First-principles data

When an ordered monolayer of the alcohol C8H18O (R-OH → RO* + ½ H2, R = octyl) on bare Cu(111) (4.55 molecules per nm², 1 per cell) is calculated with r2SCAN+rVV10 on rev-vdW-DF2 geometries (remark: this kind of calculation missed its lab check; such changes were mostly too negative), the ΔWF upon coating is -1.67 eV. When an ordered monolayer of the phosphonic acid C2H7O3P (R-PO(OH)2 → RPO3H* + ½ H2, R = ethyl) on pristine Mo(110) (4.09 molecules per nm², 2 per cell) is calculated with BEEF-vdW on rev-vdW-DF2 geometries (remark: this kind of calculation missed its lab check; such changes were mostly too negative), the ΔWF upon coating is -2.42 eV. We ran r2SCAN+rVV10 on rev-vdW-DF2 geometries on an ordered monolayer of the thiol C6HF5S (R-SH → RS* + H*, R = pentafluorophenyl, H* on a surface anion) on bare (0001) surface of α-Al2O3 (2.56 molecules per nm², 1 per cell) (remark: this kind of calculation missed its lab check; such changes were mostly too negative) and found that its ΔΦ (vacuum level shift, no band bending) is 0.65 eV.